DFT results

GeScGaTe₄ (space group No. 82) was studied in MS1 (remark: doubtful: the cell and its end members may not have kept one structure), where its GeSc₂Te₄–GeGa₂Te₄ mixing energy (I4̄ endmembers as reference) equals 12.61 meV per atom.